Within r2SCAN+rVV10 and r2SCAN, P4Si2Sr3 in C2/c, monoclinic is found to have an electron Frohlich coupling of 0.907, an electron polaron binding of 28 meV, an electron polaron mass of 0.49 m_e, a hole Frohlich coupling of 1.57, a hole polaron binding of 50 meV and a hole polaron mass of 1.9 m_e. Within r2SCAN+U+rVV10, CdI2-type I2Mn is found to have a rms displacement at 298 K (Mn, c) of 0.166 Å, a rms displacement at 298 K (Mn, perpendicular to c) of 0.130 Å, a rms displacement at 298 K (I, c) of 0.139 Å and a rms displacement at 298 K (I, perpendicular to c) of 0.127 Å. Cr4GeS8 in F-43m, cubic (at 600 K) was studied in DFT-r2SCAN, where its frequency below which heat is carried in 100 nm grains (50%) equals 73 cm-1 and its frequency below which heat is carried in 100 nm grains (90%) equals 148 cm-1. Within r2SCAN+U, Co2F6Ni in P4_2/mnm, tetragonal is found to have a rms displacement along one axis at 298 K (Ni) of 0.076 Å, a rms displacement along one axis at 298 K (Co) of 0.078 Å and a rms displacement along one axis at 298 K (F) of 0.104 Å. Br6K2Se in Fm-3m, cubic was studied in DFT-HSE06, where its electronic permittivity equals 4.36, its refractive index equals 2.09, its birefringence equals 0.000, its reflectance below the gap equals 0.124 and its electronic polarisability equals 35.0 Å³ per formula unit. Within DFT-r2SCAN, InLa2O7Sb in Imma, orthorhombic is found to have a vibrational free energy (50 K) of 59 meV/atom, a vibrational free energy (100 K) of 58 meV/atom, a vibrational free energy (200 K) of 47 meV/atom, a vibrational free energy (298 K) of 29 meV/atom, a vibrational free energy (600 K) of -65 meV/atom and a vibrational free energy (1000 K) of -245 meV/atom. Cu2Cr3SnS8 in R-3m (at 300 K) was studied in DFT-r2SCAN, where its median free path (heat carriers) equals 260 nm, its median speed (heat carriers) equals 2.9 km/s and its median lifetime (heat carriers) equals 73 ps. Within DFT-r2SCAN, Ag2BaS3SeSi in P1, triclinic (remark: signs depend on the cell's orientation) is found to have a piezoelectric strain coefficient (d31) of -6.3 pC/N, a piezoelectric strain coefficient (d32) of 3.9 pC/N, a piezoelectric strain coefficient (d33) of 2.7 pC/N, a piezoelectric strain coefficient (d34) of 3.0 pC/N, a piezoelectric strain coefficient (d35) of -3.0 pC/N and a piezoelectric strain coefficient (d36) of -6.3 pC/N. HT-clinoenstatite MgO3Si (at 300 K) was studied in DFT-r2SCAN, where its lattice thermal conductivity (a) equals 7.0 W/(m K), its lattice thermal conductivity (b) equals 6.2 W/(m K) and its lattice thermal conductivity (c) equals 12 W/(m K). Experimentally, MgO3Si (enstatite, Pbca) has a thermal conductivity of 4.34 W/(m K) (293 K) and a thermal conductivity of 4.47 W/(m K) (293 K). Mg(XeF2)2(AsF6)2 in Pbam was studied in r2SCAN+rVV10, where its vibrational free energy (50 K) equals 57 meV/atom, its vibrational free energy (100 K) equals 53 meV/atom, its vibrational free energy (200 K) equals 38 meV/atom, its vibrational free energy (298 K) equals 15 meV/atom, its vibrational free energy (600 K) equals -94 meV/atom and its vibrational free energy (1000 K) equals -294 meV/atom. GeMgNa2O4 in Pc, monoclinic was studied in DFT-r2SCAN (remark: signs depend on the cell's orientation), where its electrons' part of the Pockels coefficient (r11) equals -0.19 pm/V, its electrons' part of the Pockels coefficient (r31) equals 0.06 pm/V, its electrons' part of the Pockels coefficient (r53) equals 0.06 pm/V, its electrons' part of the Pockels coefficient (r62) equals 0.00 pm/V, its electrons' part of the Pockels coefficient (r21) equals 0.00 pm/V and its electrons' part of the Pockels coefficient (r51) equals 0.16 pm/V. Within DFT-r2SCAN, AlO8RuSr4 in Cmmm, orthorhombic is found to have a volume of 13 Å³/atom. Within DFT-r2SCAN, GdPd2Si2 in I4/mmm is found to have a highest phonon frequency of 436 cm-1, a mean phonon frequency of 188 cm-1, a Debye temperature of the mean phonon frequency of 360 K, a widest phonon gap of 84 cm-1, a zero point energy of 34.9 meV/atom and an isochoric specific heat at 298 K of 0.269 J/(g K). AgS3SrY in C2/m, monoclinic was studied in DFT-r2SCAN, where its highest polar longitudinal frequency equals 314 cm-1. Within DFT-r2SCAN, the P 2p core level of BeP2 in C2/c, monoclinic (reference: CoP, in space group 62) is found to have a binding energy from the valence band top of 128.84 eV, a binding energy shift of -0.66 eV, an initial state part of the shift of -1.37 eV and a screening part of the shift of 0.72 eV. Within DFT-r2SCAN, Au3Er in Pmmn, orthorhombic is found to have a resistivity rise at 300 K of 0.34 % per K, a resistivity at 77 K of 3.4 μΩ cm, a resistivity of 8nm wire along best of three axes at 300 K of 28 μΩ cm, a current weighted mean free path at 300 K of 12 nm, a Drude lifetime at 300 K of 13 fs and an electronic thermal conductivity by Wiedemann Franz at 300 K of 48 W/(m K). Within DFT-r2SCAN, jeremejevite Al6B5F3O15 is found to have a mean on site force constant (Al) of 348 N/m, a mean on site force constant (B) of 657 N/m, a mean on site force constant (O) of 404 N/m and a mean on site force constant (F) of 205 N/m. Within r2SCAN+U and HSE06, Mg2NiO8Ta2 in C2/c, monoclinic is found to have a highest polar longitudinal frequency of 861 cm-1. Within r2SCAN + SOC, holes in Ba2SrTe3 in P-3m1, trigonal is found to have a Seebeck coefficient at 900 K (doping 1e+18 per cm³) of 628 μV/K, a Seebeck coefficient at 900 K (doping 1e+19 per cm³) of 430 μV/K, a Seebeck coefficient at 900 K (doping 1e+20 per cm³) of 239 μV/K and a Seebeck coefficient at 900 K (doping 1e+21 per cm³) of 95 μV/K. Within r2SCAN+rVV10 and r2SCAN, I2O7Ti in Cmc2_1, orthorhombic is found to have a largest longitudinal e of 2.16 C/m², a largest longitudinal d of 13.9 pC/N, a largest shear d of 10.1 pC/N, a size of hydrostatic d of 15.9 pC/N, a largest longitudinal g of 60.3 mV m/N and a largest thickness coupling k2 of 13.1 %. Within r2SCAN+rVV10, As2Ba2Zn in Cmc2_1, orthorhombic (at 300 K) is found to have a cubic forces at classical thermal displacements percent of harmonic of 20, a four phonon percent of heat carrying phonons scattering of 5 and a tunnelling percent of conductivity of 6. Within r2SCAN and r2SCAN+rVV10, Bi2CaTe4 in R-3m, rhombohedral is found to have an electronic permittivity of 13.9, an ionic permittivity of 22.8, a refractive index of 3.73, a birefringence of 0.650, a reflectance below the gap of 0.333 and an electronic polarisability of 46.7 Å³ per formula unit. Within HSE06 + SOC, holes in K2O3S in P-3m1, trigonal (remark: The holes are so heavy that they may hop rather than move in bands, which the calculation assumes) is found to have a Seebeck coefficient at 900 K (doping 1e+18 per cm³) of 849 μV/K, a Seebeck coefficient at 900 K (doping 1e+19 per cm³) of 651 μV/K, a Seebeck coefficient at 900 K (doping 1e+20 per cm³) of 452 μV/K and a Seebeck coefficient at 900 K (doping 1e+21 per cm³) of 254 μV/K. NSr2 in R-3m, rhombohedral was studied in r2SCAN+rVV10 (remark: without LO-TO splitting), where its highest zone-center phonon equals 374 cm-1.